Simulation summary

When the point defect Se_S in PdS (palladium monosulfide) (space group P42/mmc) (6.25% Se-doped) is calculated with r²SCAN, the computed occupied-unoccupied gap is 0.000 eV. When GaAl4PAs4 (space group Cm) is calculated with TASK, the computed largest gap near EF is 2.429 eV and the computed occupied-unoccupied gap is 2.429 eV. We ran HSE on the point defect Te_Se (next to 3 Cd and 1 Hg) in Cd2Hg2SSe3 (space group R3m) (1 in every 12 substituted) (remark: doubtful: it includes the strain energy of another functional's geometry) and found that its substitution energy is 0.42 eV. We ran GGA-PBEsol on the intermetallic CoPd3(110) surface (space group P4/mmm) (5.7 Å thick layer) and found that its DOS within ~0.2 eV of EF is 1.542 states/eV per atom, its spin polarization P close to the Fermi level is -50.84 % and its largest local magnetic moment (spin contribution) is 2.147 μB. When a slab model of the (100) surface of intermetallic Ta6Nb (thickness ≈ 10 Å, indexed as {210} in the underlying cubic cell, Hf substituted for the outermost Ta) is calculated with mBEEF, the computed energy band gap is 0.00 eV. We ran HSE on In4P2AsSb (space group P3m1) (remark: doubtful: the run may have ended in a false, metastable or unconverged electronic or spin state) and found that its computed occupied-unoccupied gap is 0.043 eV. When the intermetallic TiPt2Cu(100) surface (space group I4/mmm) (5.8 Å thick layer) is calculated with GGA-PBEsol, the DOS within ~0.2 eV of EF is 1.286 states/eV per atom. We ran LAK on β-Nb2C (space group P-31m) and found that its DOS within ~0.4 eV of EF is 0.429 states/eV per atom. When the neutral point defect V_As in Sc2AsSe (space group P4/mmm) (32-atom cell, chemical potentials of the pure elements) is calculated with r²SCAN+SOC (remark: doubtful: it includes the strain energy of another functional's geometry), the defect formation enthalpy ΔHf is 3.76 eV. When the intermetallic YScAu2Ga2(11-20) surface (space group P-3m1) (8.8 Å thick layer) is calculated with optB88-vdW (remark: doubtful: it includes the strain energy of another functional's geometry), the specific surface energy is 1.52 J m-2. We ran DFT-LDA on the point defect Ti_Na in body-centered cubic elemental sodium (1 in every 32 substituted) (remark: doubtful) and found that its total spin magnetic moment of the cell is 3.642 μB. When the intermetallic Y2PdGa2(010) surface (space group C2/m) (8.6 Å thick layer) is calculated with HSE, the computed energy band gap is 0.00 eV. We ran GGA-PBEsol on mercury lead oxide (HgPbO3) (space group R-3) and found that its elastic modulus C44 is 7.89 GPa, its VRH Poisson's ratio is 0.410, its polycrystalline longitudinal sound velocity is 3.545 km s⁻¹, its transverse elastic wave velocity in the polycrystal is 1.383 km s⁻¹ and its θD from the mean sound velocity is 191.5 K. We ran DFT-LDA on the (100) surface of scandium ruthenium phosphide (ScRu2P2) (space group I4/mmm) (6.0 Å thick layer) and found that its work function φ is 4.78 eV. We ran r²SCAN on the neutral point defect O_i in intermetallic ScPt7 (space group Fm-3m) (32 atoms per supercell) and found that its maximum host-atom displacement is 0.290 Å. We ran GGA-PBEsol on W4Mo2C3 (space group Cm) and found that its volume per atom is 12.3 Å³ per atom.